Simulation summary

With r2SCAN + T-matrix and Boltzmann transport, we obtain for the iron interstitial (Fe_i) in diamond cubic silicon (charge state +1, 3 unpaired electrons, free-carrier scattering neglected, defect concentration 1 × 10²⁰ cm⁻³) (remark: this method missed its lab check on dopants that give free carriers; leaves out scattering by the defect's spin or reorientation; rough, as its electronic state depends on the k-points) a lattice thermal conductivity κ_L at 200 K of 127 W/mK, a lattice thermal conductivity κ_L at 400 K of 66.3 W/mK and a lattice thermal conductivity κ_L at 600 K of 46.2 W/mK.
With transition-state theory on rev-vdW-DF2//r2SCAN+rVV10, we obtain for the reaction Ru(tmm)(CO)3 → Ru(tmm)(CO)2* + CO (Ru(tmm)(CO)3 = tricarbonyl(trimethylenemethane)ruthenium) on amorphous HfO2 with 6.7×10¹⁴ OH/cm² (10 Pa gas pressure, 1.19 nm² cell) (remark: this method missed its lab check on sticking probabilities; one patch of a glass that a learned potential made; with estimated vibrations) a k_B T² d ln k/dT for the reaction from the adsorbed state at 250 °C of 1.56 eV, a log10 of the forward rate constant from the adsorbed state (s⁻¹) at 250 °C of -2.3, a log10(k_rev/s⁻¹) at 250 °C of 9.3 and a log10 of the reactive sticking coefficient at 250 °C of -13.8.
Calculations on Mo(CO)6 adsorbed on a full inhibitor layer of (dimethylamino)trimethylsilane (bound by SiMe3(NMe2) + H* → SiC3H9* + C2H7N; 2.8 per nm²) on amorphous SiO2 with 4.1×10¹⁴ OH/cm² (10 Pa gas pressure, 1.45 nm² cell) with transition-state theory on rev-vdW-DF2//r2SCAN+rVV10 (remark: not checked against measurements; one patch of a glass that a learned potential made; the slab has a lower form; with estimated vibrations) yield a log10(θ) at adsorption-desorption equilibrium for the intact molecule, 250 °C, reactions ignored of -8.9.
With r2SCAN, we obtain for an O vacancy holding one H in amorphous In-Ga-Zn oxide (In:Ga:Zn = 1:4:1) (mean over sites) (remark: a learned potential made the glass; not checked against measurements) a reaction energy per H for filling the vacancy from H2 gas (negative = favorable), charge state 0 when empty and +1 when filled, Fermi level at the CBM of -0.40 eV and a reaction energy per H for filling the vacancy from H2 gas (negative = favorable), charge state +2 when empty and +1 when filled, Fermi level at the CBM of -0.67 eV.
With r2SCAN, we obtain for an O atom (bonded to 4 In; 3.64 Å from the defect) at an O vacancy (charge 0; the missing O was bonded to 1 In and 2 Ga; nearest metals Ga at 1.6 Å, Ga at 1.6 Å, In at 2.1 Å, Zn at 3.2 Å and In at 3.2 Å) in amorphous 2:1:1 indium-gallium-zinc oxide (remark: such values missed their lab check; a learned potential made the glass) a ¹⁷O C_Q of -2.50 MHz and an electric field gradient asymmetry parameter of 0.20.
With PBEsol (partly with r2SCAN force constants) + T-matrix and Boltzmann transport, we obtain for the aluminum interstitial (Al_i) in diamond (carbon) (charge state -1, free-carrier scattering neglected) (remark: the same calculation in r2SCAN missed its lab check on dopants that give free carriers; from a small supercell, whose images affect the defect strongly) a threshold defect concentration (10% decrease in lattice thermal conductivity κ_lat, 300 K) of 1.1e+18 cm^-3 and a threshold defect concentration (50% decrease in lattice thermal conductivity κ_lat, 300 K) of 1.4e+19 cm^-3.
With r2SCAN, we obtain for B1-phase AlN with Ca occupying 4.17% and V occupying 2.08% of cation sites (relaxed lattice parameters and positions (zero stress), one Al45Ca2VN48 SQS, no configurational averaging) (remark: the same calculation in r2SCAN+rVV10 missed its lab check) a total energy difference with respect to the wurtzite phase of 343.3 meV per formula unit.
Calculations on an H atom (neighbours Zn at 1.64 Å (which has 3 O), Zn at 1.66 Å (3 O); nearest O at 2.47 and 2.57 Å) at an O vacancy holding one H (charge -1; as H on metal; the missing O was bonded to 2 Ga and 2 Zn; nearest metals Ga at 1.3 Å, Zn at 1.8 Å, Zn at 2.1 Å, Zn at 3.2 Å and Zn at 3.4 Å) in amorphous Ga-Zn oxide (Ga:Zn = 1:1) with r2SCAN (remark: such values missed their lab check, which had only other elements; a learned potential made the glass; metals trap two of the electrons, and in HSE06 such forms are almost never as stable as charge +1) yield a ²H QCC (C_Q) of 0.072 MHz and an electric field gradient asymmetry parameter of 0.36.
With r2SCAN, we obtain for an O atom (bonded to 1 In and 2 Zn at 1.85 to 2.15 Å) in amorphous 2:1:3 indium-gallium-zinc oxide (undefected host, quenched structure no. 1) (remark: such values missed their lab check; a learned potential made the glass) a ¹⁷O C_Q of -3.14 MHz and an electric field gradient asymmetry parameter of 0.66.
With ωB97X-D3(BJ), we obtain for the gas-phase reaction Hf(MeCp)2(CH3)2 + Si(OH)2(OSiH3)2 → Hf(OSi(OH)(OSiH3)2)(MeCp)(CH3)2 + MeCpH (second reactant: a molecular model of a geminal silanol; surface modeled: silica; MeCpH: 1-methylcyclopentadiene) an activation entropy at 298 K and 1 bar relative to the separated reactants on the singlet surface of -205.4 J/(mol K) and a zero-point energy correction to the activation enthalpy from separated reactants (singlet pathway) of -11.3 kJ/mol.
With LAK on r2SCAN geometries, we obtain for a Ga atom (neighbours O at 1.85, 1.88 and 1.89 Å; H at 2.06 Å; nearest metal Ga at 2.71 Å; 1.79 Å from the defect) with the most spin in its sphere at an O vacancy holding one H (charge 0; as H on metal; the missing O was bonded to 3 Ga; nearest metals Ga at 1.6 Å, Ga at 1.8 Å, Ga at 2.0 Å, Ga at 3.2 Å and Ga at 3.4 Å) in amorphous Ga2O3 (remark: not checked against measurements; a learned potential made the glass; the isotropic part lacks core polarization; this form is never the stable one in HSE06) a Ga-69 isotropic HFCC of 1255 MHz, a gallium-69 principal hyperfine value of least magnitude of 1208 MHz, a principal ⁶⁹Ga HFCC (middle in magnitude) of 1208 MHz and a ⁶⁹Ga hyperfine tensor eigenvalue of greatest magnitude of 1350 MHz.
Calculations on the reaction MoO2Cl2 → MoO2Cl* + Cl* at a full inhibitor layer of trimethoxy(phenyl)silane (bound by SiPh(OMe)3 → SiC9H13O3* + ½ H2; 1.3 per nm²), less one molecule per cell, on clean (110) facet of Mo (in-plane cell area 1.54 nm²) with rev-vdW-DF2//r2SCAN+rVV10 (remark: not checked against measurements) yield an adsorbed-product state energy with respect to the isolated reactants of -5.05 eV.
With RPBE//r2SCAN+rVV10, we obtain for the reaction P (adatom) + As (top layer) → P (top layer) + As (adatom) (incorporation of an adatom) on clean GaAs(110) surface (in-plane supercell area 1.35 nm²) (remark: not checked against measurements) an incorporation energy (negative if favourable) of -0.16 eV.
With r2SCAN+rVV10, we obtain for the reaction O-H* + Ru(EtCp)2 → O-Ru(EtCp)* + EtCpH (Ru(EtCp)2 = bis(ethylcyclopentadienyl)ruthenium) at a full inhibitor layer of butanethiol (bound by BuSH + OH* → C4H9S* + H2O; 5.2 per nm²), less one molecule per cell, on amorphous InGaZnO4 with 6.9 OH per nm² (1.16 nm² cell) (remark: a spectator ligand has slipped on or left its metal; one patch of a glass that a learned potential made; the reference layer relaxed to a lower form; the slab has a lower form) a transition-state Bader charge of the reacting O atom of -1.22 e, a transition-state Bader charge of the reacting H atom of 0.20 e, a transition-state Bader charge of the reacting Ru atom of 0.79 e and a transition-state Bader charge of the reacting C atom of -0.09 e.
With ωB97M(2) with measured sublimation enthalpies and rev-vdW-DF2's formation energy of the solid, we obtain for the reaction TaBr5(g) + 7/3 [AlI3]2(g) + 7 H2(g) → Al3Ta(s) + 5/3 AlBr3(g) + 14 HI(g) (remark: the same calculation in ωB97M-V missed its lab check) a ΔH_rxn(298 K) of 13.16 eV.
Calculations on cleavage of chlorine from surface-bound SiCl2, with SiCl and Cl both staying adsorbed, on tetragonal WSi2(112) terminated by silicon with optB88-vdW//rev-vdW-DF2 (remark: not checked against measurements) yield a ΔE_r (each adsorbed species calculated separately) of -0.25 eV.
With transition-state theory on HSE06-D3(BJ)//r2SCAN+rVV10, we obtain for the etch step (*Ge)2(*GeF)GeF + HF(g) → (*Ge)(*GeF)GeF2 + *GeH (HF breaking the Ge-Ge back bond) on (100) germanium with a 2×1 dimer reconstruction and every dimer atom singly F-terminated (A_cell = 1.28 nm²) (remark: r2SCAN+rVV10 missed its lab check on barriers) a common logarithm of the rate in s⁻¹ per empty site for crossing the barrier from the gas at 1 Torr and 25 °C of -19.0, a common logarithm of the rate in s⁻¹ per empty site for crossing the barrier from the gas at 1 Torr and 250 °C of -9.5, a common logarithm of the rate in s⁻¹ per empty site for crossing the barrier from the gas at 1 Torr and 600 °C of -4.4, a log10(k/s⁻¹) for barrier crossing from the adsorbed state at 25 °C of -16.6, a log10(k/s⁻¹) for barrier crossing from the adsorbed state at 250 °C of -4.1 and a log10(k/s⁻¹) for barrier crossing from the adsorbed state at 600 °C of 2.5.
With PBEsol + defect scattering theory, we obtain for interstitial N in CaSi (Cmcm) (remark: not checked against measurements) a direction-averaged residual resistivity per atomic percent in the dilute limit of 36.3 μΩ cm per at.%.
With rev-vdW-DF2, we obtain for a vacancy of B beside an adatom of H in free-standing monolayer h-BN (remark: an unsure charge correction; such values missed their lab check) a trap level E_t − E_v (−2/−1) of 4.92 eV and an ε(-1/-2) vs. vacuum of -1.05 eV.
With HSE06, we obtain for a single W vacancy in suspended monolayer 2H-WS2 subjected to 2% equibiaxial tension (remark: such values missed their lab check) a trap level E_t − E_v (0/+1) of -0.24 eV, a trap depth E_c − E_t (0/+1) of 2.12 eV, an ε(+1/0) vs. vacuum of -6.27 eV, a trap level E_t − E_v (−1/0) of 1.06 eV, a trap depth E_c − E_t (−1/0) of 0.82 eV and an ε(0/-1) vs. vacuum of -4.97 eV.
Calculations on S substituting for Al at the NiAl(110)/Si-terminated 3C-SiC(111) coincidence interface (1.16 nm² of interface per solute atom, surface cell ratio 10:14, relative rotation 10.9°, residual SiC strain 1.4% / -0.6%) with r2SCAN (remark: not checked against measurements; an idealized interface, with no sites tried inside the SiC) yield an E_seg at the most stable segregation site, relative to a substitutional site in bulk NiAl (negative if bound) of -2.02 eV.
Calculations on an isolated neutral O–Si atom pair (lowest-lying state found, central collision (b = 0), energy in the centre-of-mass frame) with scalar-relativistic Hartree-Fock (remark: not checked against measurements) yield a distance of closest approach at 1000 eV of 0.3185 Å and a distance of closest approach at 3000 eV of 0.1877 Å.
With r2SCAN-D4//ωB97X-D3(BJ), we obtain for the gas-phase dissociative ionization e⁻ + ZrCl(OH)2 → Zr(OH)2⁺ + Cl + 2 e⁻ (remark: not checked against measurements) a thermodynamic threshold energy at 0 K of 11.57 eV.
With r2SCAN+rVV10, we obtain for (Al_Hf, V_O) defect pair at the 180° domain wall parallel to (010) in the polar orthorhombic Pca2₁ phase of HfO2 (sign change of the tetragonal order parameter at a locally Pbca wall, polar sheets in register, charge +1 defect at (x, y, z) = (0, 0, 0) and (0.25, -0.25, -0.25) of the nonpolar parent cell, 3-fold O site, one such defect every 53 Å² of wall) a d_min(Al) at the lowest-energy domain-wall site of 1.91 Å, an Al Bader charge at the energetically favored wall site of 2.59 e, a distance from Al to its nearest bonded neighbor in the preferred domain of 1.91 Å and a Bader charge on Al in the energetically favoured domain of 2.59 e.